Simulation summary

## one Ir atom replacing one Si atom 1.9 Å under the Si-terminated (10-12) face of NbSi2
rev-vdW-DF2 results
vertical position of Ir above the clean surface's outermost atoms: -1.82 Å
Ir displacement from the ideal lattice site: 0.11 Å
Ir–Si NN distance: 2.50 Å
Ir–Nb NN distance: 2.62 Å
Bader charge on Ir: -1.27 e
Δr_max (host atoms): 0.17 Å

## amorphous In-Ga oxide (In:Ga = 2:1), O atom (neighbours Ga at 1.97 Å (which has 4 O), Ga at 2.10 Å (5 O), In at 2.12 Å (6 O), In at 2.23 Å (7 O); 1.89 Å from the defect) at an O vacancy (charge +2; the missing O was bonded to 2 In and 1 Ga; nearest metals Ga at 2.0 Å, In at 2.3 Å, In at 2.5 Å, Ga at 2.7 Å and In at 3.0 Å)
LAK with a full core hole on r2SCAN geometries results
remark: such values missed their lab check; a learned potential made the glass
shift in the O K-edge absorption threshold with respect to the same atom without the defect: 0.69 eV
shift of the intensity-weighted mean energy of the O K-edge absorption vs. the same atom with the defect absent: -0.83 eV

## RuSi in Pm-3m, Al migration by the vacancy mechanism, on Ru's site, paired with a vacancy of Ru
RPBE on r2SCAN geometries results
remark: the same calculation in r2SCAN missed its lab check; may not be converged with the cell's size; an upper bound
diffusion activation energy at constant vacancy concentration: 3.25 eV

## amorphous Al2O3 with 7.2 OH per nm², Si atom (bonded to 3 O and C) of intact adsorbed (3-aminopropyl)triethoxysilane, coverage 0.45 per nm²
r2SCAN ΔSCF on r2SCAN+rVV10 geometries results
remark: its lab check passed, but had no case like this; one small patch, and a learned potential made the glass; the surface is metastable, as it has a lower form
Si 2p3/2 core-level binding energy (CLBE, from the surface's pre-adsorption vacuum level, aligned to one measured peak): 107.14 eV

## F on O's site in amorphous Ga-Zn oxide (Ga:Zn = 1:5), at an O site originally bonded to Ga at 1.81 Å, Zn at 1.86 Å, Zn at 1.92 Å
r2SCAN results
remark: a learned potential made the glass; not checked against measurements; one site in one model
Fermi level, counted upwards from the conduction band minimum, at which the ion takes two electrons and parts into a neutral O vacancy and a distant ion (charge +1): 0.38 eV

## layer of atomic O on the Si-terminated hexagonal MoSi2(10-11) surface, 5.6 O atoms/nm²
BEEF-vdW on rescaled rev-vdW-DF2 geometries results
remark: the same calculation in rev-vdW-DF2 missed its lab check on pure metals
per-O average adsorption energy relative to gaseous H2O minus gaseous H2, negative if exothermic: -1.11 eV

## interstitial H near the interface of SiO2 on Si(001), 0.4 Å into the amorphous SiO2 from interface 1, bonded to 1 O at charge +1, bonded to 1 Si at charge -1
HSE06 results
remark: one site in one model; its rebonding leaves an atom further out short of a bond
integrated spin density in charge state 0: 1 Bohr magnetons
nearest-neighbor distance of the H atom, to Si, charge state 0: 1.482 Å
atomic charge of H in the intrinsic atomic orbital basis, charge state 0: -0.16 e
largest local magnetic moment by Hirshfeld analysis, on Si, charge state 0: 0.49 Bohr magnetons

## metathesis reaction In(C2H5)(CH3)2 + Zn(C2H5)2 → In(C2H5)2(CH3) + Zn(C2H5)(CH3) in the gas phase
CCSD(T)//ωB97X-D3(BJ) results
remark: not checked against measurements
enthalpy of reaction at 298 K: -4.4 kJ/mol

## bare TiN(100), surface Ti atom (bonded to 5 N, and to Cl and Ti of the adsorbate; level with the adsorbate-free surface's top heavy atom) beside the adsorbed product of the step TiCl4 → TiCl3* + Cl*, coverage 0.86 per nm²
r2SCAN ΔSCF on r2SCAN+rVV10 geometries results
remark: its lab check passed, but had no case like this; not fully relaxed in its magnetic state; its calibration, in a metal, may not carry over; the product may have lower forms
binding energy of the Ti 2p3/2 photoemission line (zero at the Fermi level, calibrated using one measured line): 454.63 eV

## zircon (ZrSiO4), oxygen divacancy, charge -1, spin 1/2, about C2 symmetry, nucleus: O with 1 Si at 1.68 Å and 2 Zr at 2.16 to 2.21 Å, 4.41 Å from the atom with the most spin, mean of 2 alike
PBEsol on HSE06 geometries results
remark: this charge is never the stable one
a_iso(¹⁷O): 2.33 MHz
axial component of the ¹⁷O hyperfine tensor, (A∥ − A_iso)/2: 0.31 MHz
e²qQ/h for ¹⁷O: -2.38 MHz
spin density integrated over the atom's Voronoi cell: 0.000 electrons

## H interstitial in 3:1:2 (In:Si:Zn) amorphous In-Si-Zn oxide
HSE06 results
remark: a learned potential made the glass; not checked against measurements; in r2SCAN it would probably ionise first at some sites
site-to-site standard deviation of the lowest H hopping barrier, metal-to-metal hops, q = -1: 0.46 eV

## H-terminated Si(100)-(2×1) (one H per dimer atom), C atom (in C6H14O3V; bonded to H, O and 2 C; one of 2 alike) of the adsorbed product of the step Si-H* + VO(OiPr)3 → Si-VO(OiPr)2* + iPrOH, coverage 0.85 per nm²
HSE06 ΔSCF on r2SCAN+rVV10 geometries results
remark: its lab check passed, but had no case like this; the product may have lower forms
C 1s core-level binding energy (CLBE, from the surface's pre-adsorption vacuum level, aligned to one measured peak): 291.26 eV

## rs-GaN with 12.5 cation% Zn and 12.5 cation% Ge, stress-free, one quasi-random Ga36Zn6Ge6N48 cell
r2SCAN results
remark: the same calculation in r2SCAN+rVV10 missed its lab check
relative energy with respect to the wurtzite phase: 867.1 meV per formula unit

## amorphous Ga-Zn oxide (Ga:Zn = 5:1), Ga atom (with a share of the trapped electrons; neighbours O at 1.90, 1.91 and 1.91 Å; nearest metal Ga at 2.47 Å; 1.51 Å from the defect) at an O vacancy with one H 2.8 Å away (charge -1; as H on metal; the missing O was bonded to 3 Ga; the metals nearest to the vacant site are Ga at 1.5 Å, Ga at 1.6 Å, Ga at 2.3 Å, Ga at 2.9 Å and Ga at 3.1 Å)
r2SCAN results
remark: a learned potential made the glass; metals trap two of the electrons
number of s electrons gained within the atom's sphere on introducing the defect: 0.09

## Mo5Si3 in I4/mcm, W5Si3-type structure, in tension along [100], other stresses relaxed
r2SCAN results
Mo-Si bond length (most elongated bond of this type) under a tensile strain of 12.5%: 2.853 Å
Mo-Si bond length (most elongated bond of this type) under a tensile strain of 15%: 2.928 Å
Mo-Si bond length (most elongated bond of this type) under a tensile strain of 17.5%: 3.007 Å
Mo-Si bond length (most elongated bond of this type) under a tensile strain of 20%: 3.090 Å
Mo-Si bond length (most elongated bond of this type) under a tensile strain of 22.5%: 3.175 Å

## clean W(110) surface, band of the S-C stretch of CH2 bonded to C and S (one mode per cell) at the reacting site after the step EtSH → SEt* + H* (EtSH dissociates at a bond to H), 1.1 nm² cell
PBEsol results
remark: not checked against measurements; the product may have lower forms
infrared intensity I_⊥ (per cell, field perpendicular to the surface plane): 1.0 km/mol

## OH overlayer on the Al/Cu-terminated η2-CuAl(001) surface, indexed with b < c < a, 1.23 nm² cell
rev-vdW-DF2 results
remark: the surface itself rearranges; may be far too high, as forms that rebuild the surface were set aside
φ (coverage 10.6 nm⁻²): 3.85 eV
average net Bader charge on each adsorbate at 10.6 nm^-2: -0.85 e

## non-crystalline In–Ga–Zn oxide with [In]:[Ga]:[Zn] = 1:2:1, O atom (bonded to 2 In and 2 Ga; 2.99 Å from the defect) at an O vacancy holding two H (charge 0; as two H on metals; the missing O was bonded to 1 In, 1 Ga and 1 Zn; nearest metals Zn at 1.8 Å, Ga at 2.1 Å, In at 2.6 Å, Ga at 3.1 Å and Ga at 3.2 Å)
LAK on r2SCAN geometries results
remark: such values missed their lab check; a learned potential made the glass
¹⁷O quadrupolar coupling constant C_Q: 2.48 MHz

## non-bridging O bonded to one Hf near the a-HfO2/1L MoS2 interface, 1.4 Å into the amorphous HfO2 from interface 1, total charge 0, reaction: O-H + H′2 → O-H′ + HH′
HISS results
remark: one path at one site in one model; more than one step, with one saddle converged; not checked against measurements
energy of the activated complex (ref. charge-neutral passivated site alone and free H2): 1.71 eV

## periclase (MgO), vanadium-on-magnesium substitution, charge +2, spin 1/2, about D4h symmetry, nucleus: V with 6 O at 1.90 to 1.99 Å, part of the defect and with the most spin
DD-PBE0 on HSE06 geometries results
remark: transition-metal guests' couplings missed their lab check; the orbital term is left out, and may be large
A_iso(⁵¹V): -129 MHz
b(⁵¹V) (A_∥ = a + 2b): -114 MHz

## zinc-blende GaAs in F-43m, no. 216, carbon-on-arsenic substitution complexed with a gallium antisite on the arsenic site, charge 0, spin 1/2, about Cs symmetry, nucleus: As with 4 Ga at 2.45 to 2.47 Å, 4.02 Å from the atom with the most spin, mean of 2 alike
r2SCAN on HSE06 geometries results
remark: probably depends on the cell's size; the isotropic part lacks core polarization; in a test radical the isotropic part was over 25% off the all-electron value
⁷⁵As isotropic hyperfine coupling constant a_iso: 39.3 MHz
⁷⁵As anisotropic hyperfine constant b (A∥ = a + 2b): 24.0 MHz

## bare amorphous InGaZnO4, reaction SiH(NMe2)3 → SiH(NMe2)2* + NMe2* (dissociative adsorption), 1.16 nm² cell
rev-vdW-DF2//r2SCAN+rVV10 results
remark: r2SCAN+rVV10 missed its lab check on barriers; a higher saddle may lie on the way; one patch of a glass that a learned potential made
ΔE‡ relative to the adsorbed reactants: 1.16 eV
E(TS) − E(separated reactants): -1.26 eV
activation barrier for the reverse reaction: 0.19 eV

## GaSb in F-43m, no. 216, Ga PKA, bonded to 4 Sb, 144-atom cell at 0 K, kicked along [-1 0.15 0.55], 46° from pointing at a bonded neighbour, on a line that passes 1.2 Å from the Sb atom 4.9 Å ahead, one trajectory after a recoil of 24.8 eV
r2SCAN molecular dynamics results
kinetic energy of the primary knock-on atom at 59.18 fs: 2.55 eV
kinetic energy of the primary knock-on atom at 86.93 fs: 3.02 eV
kinetic energy of the primary knock-on atom at 131.98 fs: 0.41 eV
kinetic energy of the primary knock-on atom at 193.94 fs: 0.28 eV
kinetic energy of the primary knock-on atom at 291.44 fs: 0.18 eV
kinetic energy of the primary knock-on atom at 433.94 fs: 0.57 eV

## Os2Al3 in I4/mmm, no. 139, isolated 0.44 nm thick (110) slab, 2 atomic layers
PBEsol + non-self-consistent spin-orbit coupling on rescaled r2SCAN geometries results
electronic density of states at the Fermi energy, N(E_F): 1.01 states/(eV atom)